At the r²SCAN level, the (110) surface of CaCu2O4 [I41/a] (ending in half a plane of Ca over O) shows an average surface energy of the two slab faces of 1.48 J m-2, an E$_{SS}$ − E$_V$ (filled surface states) of 0.67 eV and an average isotropic surface stress (positive = tensile) of 1.4 N/m. According to r²SCAN+rVV10, BaBAsS$_4$ (100) [Pnma, #62] (top layer S, then BAs, 2 S and S) has a γ$_{surf}$ of 0.33 J m-2.